Computed values

compound & system & theory & remark & log10 of the reactive sticking coefficient at 300 °C, neglecting site blocking by the layer \\
\hline
SiH2I2* → SiHI2* + H* step on Si-terminated TaSi2(10-12) at a CH3 precoverage of 7.9 nm⁻² & slab cell with a surface area of 1.53 nm² & harmonic transition-state theory on optB88-vdW//rev-vdW-DF2 & the same calculation in rev-vdW-DF2 missed its lab check on clean surfaces' barriers; the layer has a lower arrangement that the search missed; the surface itself rearranges; the saddle is mainly another motion than the bond's breaking & -5.6 \\
surface reaction SiCl2* → SiCl* + Cl* over Si-terminated Mo3Si(110) with a preadsorbed Cl density of 4.4 per nm² & slab cell with a surface area of 1.35 nm² & harmonic transition-state theory on rev-vdW-DF2 & this method missed its lab check on clean surfaces' barriers; any barrier to entering the layer is left out & 0.0 \\
the reaction Mo((CH3)3CN)2(N(CH3)2)2* → Mo((CH3)3CN)2(N(CH3)2)* + N(CH3)2* on Mo(321) precovered with 9.0 NH per nm² & 1.67 nm² cell & harmonic transition-state theory on RPBE//rev-vdW-DF2 & the layer rearranges into a higher form than its reference, and a lower one may exist; the search may have missed a lower arrangement of the layer; any barrier to entering the layer is left out; may be too fast, as any rise to the separated fragments isn't counted & -22.2 \\
dissociation of adsorbed NH3 into adsorbed NH2 and H on CH2CHCH2-precovered Ru(0001) (2.9 CH2CHCH2 per nm²) & slab cell with a surface area of 1.02 nm² & harmonic transition-state theory on RPBE//rev-vdW-DF2 & any barrier to entering the layer is left out & -11.2 \\
dissociation of adsorbed CH3CH2I into adsorbed C2H5 and I on CO-precovered Rh(111) (9.9 CO per nm²) & slab cell with a surface area of 1.01 nm² & harmonic transition-state theory on rev-vdW-DF2 & this method missed its lab check on clean surfaces' barriers; any barrier to entering the layer is left out & -4.7 \\
reaction Ti(N(CH3)2)2Cl2* → Ti(N(CH3)2)2Cl* + Cl* on Si-terminated C54-TiSi2(111) precovered with 8.8 Cl per nm² & slab cell with a surface area of 1.36 nm² & harmonic transition-state theory on r²SCAN+rVV10//rev-vdW-DF2 & the same calculation in rev-vdW-DF2 missed its lab check on clean surfaces' barriers; the barrier may be too high, as the path starts above the reactants' lowest state; the saddle has no imaginary mode on a rigid slab; the surface itself rearranges; counts from the reactant's rearranged layer; the top may be too high, as its layer is in a higher form than the reactant's; the search may have missed a lower arrangement of the layer; may include a further rebuilding of the surface; may be too fast, as any rise to the separated fragments isn't counted & -20.8 \\
surface reaction SiH4* → SiH3* + H* on silicon-terminated tetragonal MoSi2(112) precovered with 1.8 C6H6/nm² & slab cell with a surface area of 1.65 nm² & harmonic transition-state theory on RPBE//rev-vdW-DF2 & - & -8.1 \\
F loss from NbF5* to give NbF4* and F* on the Si-terminated (10-12) facet of NbSi2 already carrying 5.2 I adatoms per nm² & slab cell with a surface area of 1.53 nm² & harmonic transition-state theory on RPBE//rev-vdW-DF2 & any barrier to entering the layer is left out; the saddle is mainly another motion than the bond's breaking; may be too fast, as any rise to the separated fragments isn't counted & -7.2 \\